HSE06 run on Cs2UO4 [No. 65], uniaxial strain ∥ [100]: +2% finished: longest distance from Cs to its first shell of neighbours = 3.108 Å, mean transverse strain = -0.576 %